Relaxed structures from a DFT study of Ga on As's site near the interface of pseudomorphic In0.5Ga0.5As on InP(001)

They can include metastable forms and reference structures, such as a clean host or a free molecule. Learned potentials proposed many of the starting structures, and made any amorphous part.

A periodic cell (As55Ga25In72P40, charge -2), relaxed in r2SCAN:
192
Lattice="11.8138 0 0 0 11.8138 0 0 0 35.5036" pbc="T T T"
As 7.439 10.248 0.749
As 4.375 1.571 0.759
As 10.281 1.57 0.758
As 1.532 4.342 0.754
As 7.438 4.341 0.763
As 4.375 7.478 0.758
As 10.281 7.479 0.759
As 1.531 10.248 0.763
In 5.91 0 2.206
In 11.81 0.003 2.216
Ga 2.951 2.959 2.237
Ga 8.859 2.953 2.243
In 0.002 5.909 2.208
In 5.906 5.912 2.216
Ga 2.955 8.863 2.242
Ga 8.855 8.867 2.235
As 1.602 1.47 3.676
As 7.509 1.458 3.679
As 4.3 4.447 3.679
As 10.213 4.446 3.674
As 1.603 7.371 3.678
As 7.506 7.382 3.677
As 4.312 10.353 3.675
As 10.199 10.355 3.677
In 5.901 2.949 5.143
In 11.805 8.863 5.138
Ga 2.961 0.007 5.157
In 11.81 2.955 5.151
Ga 2.954 5.912 5.171
Ga 8.861 5.915 5.155
In 5.91 8.869 5.161
Ga 8.852 11.811 5.179
As 4.319 1.471 6.614
As 10.224 1.473 6.611
As 1.589 4.435 6.614
As 7.493 4.44 6.58
As 4.318 7.382 6.616
As 10.227 7.377 6.603
As 1.591 10.344 6.577
As 7.495 10.34 6.635
In 5.897 0.001 8.138
Ga 2.954 2.954 8.085
Ga 8.842 2.965 8.058
In 5.92 5.904 8.1
In 11.812 5.911 8.109
Ga 8.87 8.844 8.099
Ga 2.943 8.878 8.068
In 0.008 11.799 8.087
As 1.585 1.49 9.54
As 7.518 1.511 9.529
As 4.312 4.424 9.547
As 10.216 4.408 9.535
As 1.599 7.402 9.543
As 7.486 7.388 9.547
As 4.29 10.304 9.547
As 10.225 10.341 9.526
Ga 2.952 0.004 11.003
In 5.898 2.933 11.036
In 11.812 2.957 11.047
Ga 2.958 5.917 11.017
Ga 8.864 5.908 10.993
In 11.787 8.855 11.025
Ga 8.787 11.771 11.034
In 5.969 8.951 11.098
As 4.32 7.382 12.447
As 4.299 1.459 12.504
As 10.217 1.468 12.458
As 7.494 4.444 12.477
As 1.598 4.45 12.473
As 10.241 7.328 12.488
As 1.575 10.353 12.477
Ga 7.532 10.366 12.502
Ga 8.859 2.938 13.918
Ga 2.946 2.955 13.905
Ga 2.965 8.862 13.909
Ga 8.818 8.882 13.853
In 5.956 11.752 13.907
In 0.01 5.892 13.974
In 5.907 5.934 13.962
In 11.779 11.812 13.972
As 1.594 1.501 15.406
As 7.483 1.521 15.422
As 4.309 4.403 15.403
As 10.206 4.397 15.417
As 1.6 7.419 15.413
As 7.538 7.399 15.419
As 4.286 10.338 15.412
As 10.218 10.277 15.427
Ga 8.864 0.005 16.805
Ga 2.958 5.909 16.824
Ga 8.845 5.893 16.848
Ga 2.936 11.803 16.84
In 11.809 2.945 16.899
In 5.919 2.972 16.911
In 0.017 8.881 16.919
In 5.905 8.865 16.857
As 4.364 1.38 18.324
As 10.269 1.371 18.336
As 1.543 4.527 18.326
As 4.374 7.29 18.323
As 10.279 7.28 18.329
As 7.448 10.434 18.314
As 7.449 4.531 18.371
As 1.548 10.439 18.373
In 2.954 2.948 19.873
In 8.861 2.94 19.888
In 0 5.902 19.925
In 5.9 5.918 19.938
In 2.967 8.851 19.887
In 8.856 8.857 19.863
In 5.907 11.807 19.913
In 11.801 11.811 19.942
P 1.47 1.498 21.398
P 7.373 1.486 21.397
P 4.433 4.404 21.396
P 10.347 4.401 21.398
P 1.473 7.398 21.396
P 7.38 7.412 21.4
P 4.446 10.312 21.399
P 10.332 10.305 21.4
In 2.952 5.899 22.846
In 8.862 5.903 22.839
In 2.956 11.809 22.839
In 8.855 11.805 22.848
In 5.906 2.948 22.88
In 0.003 2.95 22.888
In 0 8.854 22.88
In 5.913 8.861 22.892
P 4.425 1.464 24.349
P 10.331 1.463 24.349
P 7.39 4.433 24.345
P 4.426 7.371 24.349
P 10.332 7.37 24.349
P 1.483 10.34 24.346
P 1.484 4.433 24.356
P 7.391 10.341 24.362
In 2.956 2.947 25.821
In 8.861 2.949 25.817
In 0 5.903 25.821
In 5.909 5.902 25.817
In 2.954 8.855 25.817
In 8.864 8.853 25.822
In 0.001 11.808 25.817
In 5.905 11.812 25.824
P 1.476 1.472 27.3
P 7.383 1.475 27.301
P 4.433 4.427 27.3
P 10.338 4.426 27.3
P 1.476 7.38 27.3
P 7.383 7.378 27.3
P 4.43 10.333 27.301
P 10.341 10.333 27.301
In 0.001 2.95 28.774
In 5.908 2.951 28.775
In 2.955 5.904 28.775
In 8.862 5.903 28.775
In 0.002 8.857 28.775
In 5.908 8.857 28.774
In 2.954 11.81 28.776
In 8.862 11.811 28.775
P 4.425 1.483 30.25
P 1.483 4.42 30.25
P 10.332 1.483 30.25
P 7.39 4.42 30.25
P 4.425 7.39 30.25
P 10.332 7.389 30.25
P 1.483 10.327 30.25
P 7.389 10.327 30.25
In 0.002 -0.001 31.709
In 5.908 -0.001 31.71
In 0.001 5.906 31.71
In 5.909 5.906 31.709
In 2.955 2.953 31.751
In 8.862 2.953 31.75
In 2.955 8.86 31.75
In 8.862 8.859 31.751
P 1.471 1.454 33.202
P 7.377 1.456 33.202
P 4.437 4.454 33.202
P 10.342 4.455 33.203
P 1.47 7.362 33.202
P 7.378 7.36 33.202
P 4.434 10.362 33.202
P 10.345 10.361 33.201
In 2.953 0.002 34.718
In 8.863 0.003 34.712
In 0 2.954 34.663
In 5.908 2.956 34.665
In 2.955 5.91 34.714
In 8.86 5.908 34.718
In 0.001 8.863 34.665
In 5.906 8.861 34.66

A periodic cell (As55Ga25In72P40, charge -1, net moment 1 μB), relaxed in r2SCAN:
192
Lattice="11.8138 0 0 0 11.8138 0 0 0 35.5036" pbc="T T T"
As 4.369 1.58 0.763
As 10.274 1.58 0.765
As 1.526 4.348 0.761
As 7.433 4.348 0.766
As 4.367 7.486 0.764
As 10.275 7.488 0.764
As 1.526 10.254 0.766
As 7.432 10.259 0.758
In 5.905 0.015 2.209
In 11.806 0.011 2.212
Ga 2.948 2.967 2.238
Ga 8.854 2.966 2.246
In 5.902 5.921 2.211
In 11.809 5.919 2.208
Ga 2.948 8.871 2.244
Ga 8.85 8.877 2.236
As 1.597 1.477 3.679
As 7.5 1.479 3.69
As 4.295 4.461 3.682
As 10.204 4.463 3.684
As 1.593 7.381 3.686
As 7.5 7.391 3.68
As 4.305 10.365 3.68
As 10.193 10.371 3.681
In 11.807 2.967 5.141
In 11.792 8.875 5.137
Ga 2.953 0.017 5.156
Ga 8.846 0.015 5.175
In 5.898 2.977 5.15
Ga 2.948 5.922 5.169
Ga 8.852 5.934 5.161
In 5.903 8.88 5.153
As 4.315 1.487 6.612
As 10.214 1.498 6.611
As 1.581 4.447 6.614
As 7.48 4.478 6.607
As 4.311 7.397 6.618
As 10.21 7.401 6.621
As 1.578 10.355 6.584
As 7.488 10.353 6.631
In 5.898 0.019 8.119
In 11.809 0.008 8.077
Ga 2.951 2.968 8.072
Ga 8.842 2.995 8.054
In 11.804 5.925 8.099
In 5.914 5.956 8.127
Ga 2.925 8.877 8.057
Ga 8.855 8.876 8.108
As 1.573 1.511 9.53
As 7.519 1.527 9.518
As 4.308 4.438 9.542
As 10.2 4.447 9.544
As 1.587 7.407 9.547
As 4.265 10.335 9.522
As 10.223 10.362 9.539
As 7.469 7.459 9.609
Ga 2.92 0.007 10.978
Ga 8.815 0.019 11.022
In 5.912 2.96 11.011
In 11.81 2.984 11.025
Ga 2.945 5.912 11.007
Ga 8.853 5.939 11.015
In 11.784 8.864 11.026
In 5.856 9 11.133
As 4.301 1.46 12.45
As 10.246 1.482 12.456
As 1.601 4.442 12.476
As 7.497 4.448 12.48
As 4.3 7.36 12.467
As 10.233 7.355 12.51
As 1.578 10.349 12.477
Ga 7.612 10.339 12.466
Ga 2.957 2.943 13.914
Ga 8.869 2.934 13.899
Ga 2.934 8.832 13.912
Ga 8.838 8.89 13.938
In 5.853 11.733 13.908
In 0.002 5.881 13.978
In 5.914 5.926 13.97
In 11.792 11.806 13.97
As 7.506 1.442 15.356
As 1.607 1.487 15.405
As 4.324 4.383 15.4
As 10.209 4.373 15.417
As 1.599 7.387 15.424
As 7.543 7.38 15.436
As 4.282 10.272 15.421
As 10.258 10.271 15.452
Ga 2.967 5.882 16.835
Ga 2.949 11.795 16.844
Ga 8.879 11.788 16.821
In 0.006 2.931 16.905
In 5.925 2.908 16.875
Ga 8.856 5.867 16.857
In 0.031 8.843 16.945
In 5.921 8.831 16.895
As 4.374 1.359 18.325
As 10.275 1.357 18.332
As 1.548 4.511 18.33
As 7.451 4.479 18.338
As 4.374 7.263 18.333
As 10.277 7.257 18.339
As 7.454 10.421 18.323
As 1.566 10.42 18.366
In 2.961 2.935 19.88
In 8.87 2.925 19.896
In 0.007 5.888 19.938
In 5.912 5.878 19.928
In 2.977 8.837 19.901
In 8.862 8.842 19.879
In -0.001 11.796 19.939
In 5.916 11.794 19.929
P 1.475 1.485 21.393
P 7.38 1.477 21.4
P 4.439 4.388 21.395
P 10.35 4.388 21.399
P 1.477 7.388 21.398
P 7.38 7.385 21.389
P 4.452 10.3 21.403
P 10.342 10.295 21.396
In 8.865 5.892 22.846
In 2.959 11.8 22.847
In 0.008 2.938 22.893
In 5.912 2.937 22.89
In 2.959 5.89 22.851
In 0.004 8.845 22.889
In 5.919 8.841 22.892
In 8.864 11.795 22.854
P 10.334 1.456 24.35
P 7.392 4.426 24.348
P 4.428 7.363 24.35
P 10.334 7.364 24.349
P 1.485 10.334 24.347
P 4.426 1.457 24.35
P 1.486 4.426 24.353
P 7.394 10.329 24.355
In 2.958 2.943 25.826
In 8.864 2.944 25.823
In 0.003 5.897 25.824
In 5.911 5.896 25.825
In 8.866 8.848 25.827
In 2.957 8.851 25.822
In 0.004 11.803 25.824
In 5.91 11.803 25.825
P 1.476 1.47 27.302
P 7.383 1.47 27.3
P 4.433 4.424 27.302
P 10.339 4.424 27.301
P 1.476 7.377 27.301
P 7.383 7.376 27.302
P 4.431 10.33 27.301
P 10.341 10.33 27.303
In 0.001 2.949 28.778
In 5.909 2.948 28.778
In 2.955 5.903 28.779
In 8.862 5.902 28.779
In 0.002 8.855 28.779
In 5.908 8.856 28.778
In 2.955 11.809 28.779
In 8.862 11.809 28.779
P 4.423 1.483 30.253
P 10.33 1.484 30.253
P 1.481 4.421 30.253
P 7.388 4.421 30.253
P 4.423 7.391 30.253
P 10.33 7.39 30.253
P 1.481 10.328 30.253
P 7.388 10.328 30.253
In 0 0.001 31.711
In 5.906 0.001 31.712
In -0.001 5.908 31.712
In 5.906 5.908 31.712
In 2.953 2.954 31.753
In 8.86 2.955 31.753
In 2.952 8.861 31.753
In 8.859 8.861 31.754
P 1.467 1.457 33.207
P 7.374 1.459 33.206
P 4.433 4.458 33.206
P 10.339 4.458 33.207
P 1.467 7.365 33.206
P 7.374 7.364 33.208
P 4.431 10.365 33.206
P 10.341 10.365 33.206
In 2.95 0.006 34.719
In 8.859 0.008 34.715
In 5.905 2.96 34.665
In 11.81 2.959 34.665
In 2.951 5.914 34.716
In 8.857 5.913 34.719
In 5.902 8.867 34.664
In 11.811 8.867 34.665

A periodic cell (As55Ga25In72P40), relaxed in HSE06:
192
Lattice="11.8138 0 0 0 11.8138 0 0 0 35.5036" pbc="T T T"
As 4.369 1.594 0.745
As 1.521 4.372 0.748
As 7.429 4.37 0.748
As 4.365 7.499 0.747
As 10.275 7.501 0.748
As 1.522 10.275 0.748
As 7.428 10.286 0.746
As 10.272 1.594 0.75
In 5.907 0.046 2.195
In 11.807 0.032 2.19
Ga 2.949 2.989 2.22
Ga 8.853 2.991 2.228
In 5.902 5.942 2.191
In 11.809 5.942 2.195
Ga 2.945 8.892 2.225
Ga 8.851 8.899 2.217
As 1.592 1.499 3.666
As 7.488 1.52 3.691
As 4.3 4.488 3.673
As 10.203 4.493 3.679
As 1.584 7.408 3.684
As 7.494 7.415 3.668
As 4.311 10.389 3.665
As 10.198 10.397 3.671
Ga 2.958 0.042 5.137
In 11.809 2.996 5.119
In 5.904 8.907 5.133
In 11.786 8.903 5.131
Ga 8.845 0.049 5.156
In 5.902 3.031 5.156
Ga 2.95 5.949 5.158
Ga 8.849 5.968 5.156
As 4.322 1.519 6.602
As 10.213 1.538 6.598
As 1.575 4.473 6.606
As 7.467 4.547 6.642
As 4.323 7.43 6.617
As 10.203 7.437 6.633
As 1.581 10.38 6.578
As 7.486 10.379 6.62
In 0.003 0.05 8.043
Ga 8.847 3.039 8.045
Ga 2.922 8.893 8.048
In 5.905 0.049 8.092
Ga 2.958 3.001 8.053
In 11.803 5.952 8.084
Ga 8.852 8.928 8.115
In 5.92 6.049 8.18
As 1.557 1.554 9.51
As 7.521 1.554 9.501
As 4.322 4.469 9.54
As 10.192 4.497 9.547
As 1.586 7.422 9.546
As 4.254 10.39 9.508
As 10.261 10.391 9.529
As 7.463 7.588 9.717
Ga 2.877 0.032 10.951
Ga 8.88 0.089 10.967
In 5.927 2.989 10.993
In 11.81 3.027 11.006
Ga 2.944 5.922 10.999
Ga 8.851 5.974 11.043
In 11.795 8.876 11.027
In 5.734 9.102 11.227
As 4.284 1.483 12.398
As 10.291 1.497 12.451
As 1.61 4.445 12.479
As 7.5 4.451 12.485
As 4.289 7.348 12.505
As 10.271 7.352 12.526
As 1.585 10.348 12.481
Ga 7.792 10.332 12.452
Ga 2.954 2.938 13.926
Ga 8.869 2.91 13.881
Ga 2.891 8.793 13.935
In 5.679 11.686 13.878
In 0.001 5.843 13.998
In 5.921 5.908 13.986
Ga 8.9 8.837 14.004
In 11.806 11.796 13.975
As 7.502 1.308 15.25
As 1.611 1.471 15.415
As 10.204 4.332 15.425
As 4.341 4.357 15.406
As 1.585 7.339 15.454
As 7.544 7.353 15.456
As 4.258 10.2 15.456
As 10.303 10.249 15.477
In 5.929 2.82 16.829
Ga 8.88 11.734 16.829
In 0.007 2.905 16.922
Ga 2.977 5.846 16.864
Ga 8.859 5.828 16.878
In 5.936 8.794 16.933
Ga 2.943 11.777 16.872
In 0.04 8.799 16.984
As 4.385 1.332 18.336
As 10.267 1.332 18.331
As 7.44 4.405 18.312
As 1.545 4.478 18.349
As 7.455 10.39 18.346
As 4.379 7.237 18.355
As 10.272 7.226 18.363
As 1.567 10.386 18.386
In 2.965 2.909 19.899
In 8.87 2.897 19.91
In 5.918 5.824 19.926
In 2.983 8.812 19.929
In 8.863 8.812 19.908
In 11.807 11.771 19.949
In 0.01 5.862 19.961
In 5.919 11.77 19.953
P 1.473 1.458 21.393
P 7.382 1.455 21.41
P 4.44 4.363 21.403
P 10.347 4.364 21.403
P 7.375 7.343 21.386
P 1.478 7.365 21.409
P 4.454 10.28 21.415
P 10.341 10.274 21.404
In 0.009 2.917 22.897
In 5.914 2.917 22.902
In 2.963 5.87 22.863
In 8.867 5.87 22.858
In 0.006 8.827 22.899
In 5.922 8.812 22.895
In 2.958 11.781 22.86
In 8.866 11.775 22.868
P 10.332 7.348 24.349
P 4.425 1.441 24.352
P 10.335 1.441 24.352
P 1.484 4.408 24.351
P 7.391 4.41 24.352
P 4.428 7.347 24.352
P 1.483 10.318 24.351
P 7.391 10.308 24.352
In 2.958 2.931 25.828
In 8.866 2.931 25.826
In 0.004 5.885 25.825
In 5.913 5.884 25.829
In 2.959 8.838 25.825
In 8.867 8.836 25.829
In 0.005 11.792 25.829
In 5.911 11.787 25.824
P 1.475 1.462 27.299
P 7.381 1.46 27.295
P 4.431 4.415 27.299
P 10.338 4.416 27.298
P 1.474 7.369 27.297
P 7.382 7.368 27.3
P 4.43 10.322 27.298
P 10.338 10.322 27.299
In 0.002 2.945 28.773
In 5.91 2.943 28.773
In 2.956 5.899 28.774
In 8.863 5.898 28.775
In 0.003 8.851 28.774
In 5.91 8.852 28.774
In 2.956 11.805 28.774
In 8.862 11.805 28.773
P 4.422 1.483 30.245
P 10.329 1.483 30.244
P 1.478 4.422 30.245
P 7.385 4.422 30.245
P 4.422 7.39 30.245
P 10.329 7.39 30.246
P 1.479 10.329 30.245
P 7.385 10.329 30.245
In 0 0.006 31.701
In 5.907 0.005 31.702
In 2.953 2.958 31.739
In 8.861 2.959 31.738
In 0 5.912 31.702
In 5.907 5.913 31.703
In 2.953 8.866 31.739
In 8.86 8.866 31.74
P 1.465 1.468 33.195
P 7.373 1.469 33.192
P 4.43 4.464 33.193
P 10.337 4.464 33.194
P 1.466 7.375 33.193
P 7.371 7.377 33.197
P 4.429 10.371 33.194
P 10.338 10.372 33.193
In 5.906 2.973 34.646
In 11.81 2.972 34.649
In 11.812 8.878 34.646
In 2.951 0.019 34.696
In 8.86 0.022 34.693
In 2.951 5.926 34.694
In 8.859 5.927 34.696
In 5.903 8.882 34.65

A periodic cell (As55Ga25In72P40, charge -1, net moment 1 μB), relaxed in HSE06:
192
Lattice="11.8138 0 0 0 11.8138 0 0 0 35.5036" pbc="T T T"
As 4.372 1.576 0.742
As 10.277 1.576 0.744
As 1.525 4.355 0.74
As 7.432 4.354 0.745
As 4.37 7.482 0.743
As 10.278 7.484 0.743
As 1.525 10.26 0.745
As 7.431 10.265 0.737
In 5.906 0.017 2.192
In 11.807 0.013 2.195
Ga 2.949 2.969 2.219
Ga 8.856 2.967 2.226
In 5.903 5.922 2.195
In 11.811 5.92 2.191
Ga 2.949 8.873 2.225
Ga 8.851 8.879 2.217
As 1.593 1.48 3.664
As 7.496 1.482 3.675
As 4.301 4.461 3.667
As 10.21 4.464 3.669
As 1.589 7.384 3.672
As 7.496 7.394 3.665
As 4.311 10.366 3.664
As 10.199 10.371 3.666
Ga 2.955 0.018 5.143
In 5.9 2.979 5.139
In 11.809 2.97 5.129
Ga 8.854 5.936 5.148
In 5.904 8.882 5.142
In 11.793 8.876 5.126
Ga 8.847 0.017 5.163
Ga 2.949 5.924 5.157
As 4.32 1.49 6.603
As 10.22 1.501 6.601
As 1.577 4.449 6.606
As 7.477 4.481 6.598
As 4.317 7.399 6.61
As 10.214 7.404 6.613
As 1.575 10.356 6.574
As 7.485 10.354 6.622
Ga 8.845 2.999 8.048
In 5.9 0.021 8.111
In 11.812 0.01 8.068
Ga 2.953 2.97 8.067
In 11.804 5.927 8.092
In 5.917 5.959 8.122
Ga 2.925 8.878 8.052
Ga 8.855 8.879 8.105
As 1.569 1.513 9.527
As 7.515 1.532 9.512
As 4.314 4.441 9.54
As 10.205 4.451 9.542
As 1.583 7.408 9.546
As 4.267 10.342 9.517
As 10.231 10.366 9.534
As 7.462 7.464 9.61
Ga 2.917 0.009 10.979
Ga 8.823 0.029 11.017
In 5.913 2.962 11.011
In 11.811 2.988 11.024
Ga 2.945 5.913 11.008
Ga 8.853 5.942 11.017
In 11.783 8.865 11.027
In 5.843 9 11.134
As 4.302 1.466 12.452
As 10.255 1.488 12.461
As 1.598 4.443 12.482
As 7.494 4.448 12.485
As 4.3 7.359 12.477
As 10.239 7.356 12.516
As 1.574 10.349 12.482
Ga 7.617 10.336 12.467
Ga 2.956 2.945 13.923
Ga 8.869 2.934 13.909
Ga 2.931 8.831 13.923
In 5.837 11.739 13.92
In 0.002 5.88 13.983
In 5.915 5.925 13.977
Ga 8.845 8.885 13.957
In 11.793 11.807 13.976
As 7.502 1.438 15.366
As 1.603 1.485 15.418
As 4.329 4.385 15.413
As 10.214 4.375 15.429
As 1.593 7.383 15.437
As 4.283 10.27 15.437
As 7.538 7.375 15.451
As 10.266 10.274 15.467
Ga 8.879 11.786 16.839
In 0.006 2.93 16.916
In 5.926 2.908 16.886
Ga 2.967 5.882 16.853
Ga 8.857 5.865 16.877
In 5.922 8.83 16.908
Ga 2.948 11.795 16.863
In 0.033 8.843 16.959
As 4.378 1.365 18.343
As 1.545 4.505 18.349
As 7.452 10.415 18.343
As 10.277 1.363 18.351
As 7.447 4.474 18.358
As 4.377 7.269 18.352
As 10.28 7.263 18.36
As 1.562 10.415 18.387
In 2.961 2.935 19.899
In 8.87 2.925 19.915
In 5.912 5.878 19.943
In 2.976 8.838 19.92
In 8.863 8.842 19.899
In 5.915 11.794 19.944
In 0.007 5.887 19.953
In 11.812 11.796 19.954
P 1.476 1.483 21.407
P 7.381 1.475 21.414
P 4.439 4.39 21.409
P 10.35 4.39 21.412
P 1.478 7.386 21.412
P 7.38 7.383 21.403
P 4.452 10.302 21.416
P 10.342 10.297 21.41
In 0.008 2.938 22.9
In 5.912 2.938 22.897
In 2.959 5.89 22.863
In 8.866 5.892 22.858
In 0.005 8.846 22.896
In 5.919 8.842 22.9
In 2.959 11.8 22.858
In 8.864 11.795 22.865
P 4.427 1.458 24.357
P 10.335 1.457 24.356
P 1.486 4.425 24.359
P 7.392 4.426 24.354
P 4.429 7.364 24.356
P 10.335 7.364 24.355
P 1.485 10.333 24.354
P 7.393 10.329 24.361
In 2.958 2.943 25.828
In 8.864 2.944 25.825
In 0.003 5.898 25.826
In 5.911 5.896 25.826
In 8.867 8.849 25.829
In 2.957 8.851 25.824
In 0.004 11.804 25.826
In 5.91 11.803 25.827
P 1.476 1.47 27.301
P 7.383 1.47 27.299
P 4.433 4.424 27.301
P 10.339 4.424 27.3
P 1.477 7.378 27.3
P 7.384 7.376 27.301
P 4.432 10.33 27.3
P 10.341 10.331 27.301
In 0.002 2.95 28.773
In 5.909 2.949 28.773
In 2.955 5.903 28.773
In 8.863 5.902 28.774
In 0.003 8.856 28.773
In 5.909 8.856 28.773
In 2.955 11.809 28.774
In 8.862 11.81 28.773
P 4.424 1.483 30.245
P 10.331 1.483 30.244
P 1.481 4.423 30.245
P 7.388 4.423 30.244
P 4.424 7.39 30.245
P 10.331 7.39 30.245
P 1.481 10.329 30.244
P 7.388 10.329 30.245
In 0 0.002 31.701
In 5.907 0.002 31.702
In 2.953 2.955 31.739
In 8.861 2.956 31.738
In 0 5.908 31.702
In 5.907 5.909 31.702
In 2.953 8.862 31.738
In 8.86 8.862 31.739
P 1.468 1.46 33.191
P 7.375 1.462 33.19
P 4.434 4.456 33.191
P 10.339 4.457 33.191
P 1.468 7.368 33.191
P 7.375 7.367 33.192
P 4.432 10.364 33.191
P 10.341 10.364 33.19
In 5.906 2.962 34.648
In 11.811 2.96 34.647
In 5.903 8.868 34.647
In 11.812 8.868 34.648
In 2.951 0.007 34.697
In 8.86 0.01 34.693
In 2.952 5.915 34.694
In 8.858 5.914 34.697

A periodic cell (As55Ga25In72P40, charge -2), relaxed in HSE06:
192
Lattice="11.8138 0 0 0 11.8138 0 0 0 35.5036" pbc="T T T"
As 4.377 1.563 0.741
As 10.283 1.562 0.74
As 1.53 4.342 0.735
As 7.436 4.342 0.744
As 4.376 7.469 0.74
As 10.282 7.47 0.741
As 1.529 10.249 0.744
As 7.437 10.249 0.731
In 11.81 -0.001 2.201
Ga 8.86 2.949 2.226
Ga 2.951 2.955 2.221
In 0.002 5.905 2.193
In 5.906 5.907 2.201
Ga 2.955 8.859 2.226
Ga 8.856 8.863 2.219
In 5.91 11.809 2.192
As 1.598 1.466 3.664
As 7.505 1.454 3.665
As 4.306 4.441 3.666
As 10.218 4.441 3.662
As 1.598 7.367 3.664
As 7.502 7.378 3.664
As 4.317 10.347 3.664
As 10.206 10.35 3.664
Ga 2.961 0.002 5.148
In 5.902 2.943 5.133
In 11.812 2.951 5.141
Ga 8.861 5.911 5.145
In 11.806 8.857 5.128
Ga 2.955 5.907 5.161
In 5.91 8.864 5.152
Ga 8.852 11.806 5.169
As 4.323 1.468 6.607
As 10.228 1.471 6.603
As 1.584 4.431 6.607
As 7.489 4.435 6.573
As 4.322 7.378 6.609
As 10.23 7.375 6.597
As 1.586 10.339 6.57
As 7.49 10.335 6.627
Ga 2.955 2.95 8.083
Ga 8.844 2.964 8.055
In 5.92 5.899 8.094
In 11.812 5.908 8.104
Ga 8.87 8.842 8.097
Ga 2.943 8.874 8.066
In 0.01 11.796 8.081
In 5.898 11.811 8.132
As 1.581 1.486 9.54
As 7.513 1.51 9.526
As 4.317 4.422 9.547
As 10.221 4.408 9.536
As 1.593 7.397 9.543
As 7.482 7.381 9.544
As 4.293 10.304 9.546
As 10.233 10.34 9.524
Ga 2.952 0.002 11.008
In 5.9 2.931 11.037
In 0 2.956 11.047
Ga 2.957 5.914 11.022
Ga 8.864 5.907 10.999
In 11.788 8.854 11.027
Ga 8.791 11.773 11.035
In 5.966 8.941 11.095
As 4.301 1.463 12.509
As 10.224 1.472 12.465
As 1.592 4.447 12.482
As 7.489 4.442 12.485
As 10.245 7.329 12.496
As 4.321 7.38 12.456
As 1.57 10.351 12.485
Ga 7.526 10.363 12.509
Ga 8.859 2.939 13.93
Ga 2.946 2.956 13.918
Ga 2.963 8.863 13.922
Ga 8.82 8.88 13.871
In 5.95 11.758 13.92
In 0.01 5.892 13.98
In 5.907 5.934 13.971
In 11.779 11.812 13.98
As 1.588 1.5 15.421
As 7.479 1.521 15.438
As 4.313 4.407 15.419
As 10.212 4.401 15.431
As 1.595 7.417 15.428
As 7.532 7.395 15.437
As 4.289 10.34 15.428
As 10.224 10.282 15.444
Ga 8.864 0.008 16.826
Ga 2.958 5.912 16.845
In 11.809 2.949 16.913
In 5.918 2.974 16.925
Ga 8.847 5.895 16.869
In 0.017 8.882 16.934
In 5.905 8.866 16.873
Ga 2.937 11.806 16.86
As 4.365 1.39 18.347
As 1.539 4.526 18.349
As 4.375 7.299 18.347
As 7.444 10.433 18.336
As 10.271 1.381 18.359
As 7.446 4.528 18.391
As 10.28 7.29 18.353
As 1.545 10.437 18.393
In 5.907 -0.001 19.93
In 8.862 2.946 19.91
In 2.953 2.954 19.896
In 0 5.908 19.943
In 2.966 8.857 19.908
In 8.856 8.864 19.885
In 11.804 0.004 19.957
In 5.902 5.922 19.954
P 1.47 1.503 21.415
P 7.373 1.49 21.414
P 4.433 4.413 21.412
P 10.346 4.41 21.415
P 1.473 7.403 21.413
P 7.379 7.415 21.416
P 4.445 10.32 21.415
P 10.333 10.314 21.415
In 2.955 0.002 22.854
In 0.002 2.956 22.899
In 5.905 2.954 22.89
In 2.952 5.907 22.86
In 8.86 5.91 22.853
In 5.911 8.867 22.901
In 11.812 8.861 22.89
In 8.855 11.812 22.861
P 4.424 1.471 24.358
P 10.33 1.47 24.358
P 1.482 4.439 24.364
P 7.388 4.439 24.355
P 4.425 7.378 24.358
P 10.332 7.377 24.358
P 1.481 10.345 24.355
P 7.389 10.346 24.369
In 0 0 25.823
In 5.904 0.003 25.827
In 2.954 2.954 25.825
In 8.859 2.955 25.822
In 5.907 5.907 25.823
In 11.812 5.909 25.826
In 2.952 8.862 25.822
In 8.862 8.86 25.827
P 1.474 1.477 27.302
P 7.382 1.479 27.303
P 4.432 4.431 27.302
P 10.337 4.431 27.302
P 1.475 7.385 27.302
P 7.382 7.383 27.302
P 4.429 10.338 27.302
P 10.339 10.338 27.303
In 2.952 0 28.773
In 8.86 0.001 28.773
In -0.001 2.954 28.771
In 5.906 2.955 28.773
In 2.953 5.908 28.772
In 8.859 5.907 28.773
In 0 8.861 28.773
In 5.906 8.861 28.771
P 4.424 1.484 30.244
P 10.331 1.484 30.245
P 1.481 4.423 30.244
P 7.388 4.424 30.245
P 4.424 7.391 30.245
P 10.331 7.391 30.244
P 1.481 10.33 30.245
P 7.388 10.33 30.245
In 0 0 31.701
In 5.905 0 31.702
In 2.952 2.953 31.739
In 8.859 2.954 31.738
In 5.906 5.907 31.701
In 11.813 5.907 31.703
In 2.952 8.861 31.738
In 8.86 8.86 31.739
P 1.47 1.455 33.189
P 7.377 1.457 33.189
P 4.436 4.451 33.189
P 10.341 4.451 33.19
P 1.47 7.363 33.189
P 7.377 7.361 33.189
P 4.433 10.358 33.189
P 10.343 10.357 33.188
In 11.812 2.952 34.648
In 5.904 8.858 34.646
In 2.951 -0.001 34.699
In 8.861 0.001 34.693
In 5.906 2.954 34.65
In 2.953 5.907 34.695
In 8.859 5.906 34.699
In 0 8.861 34.651
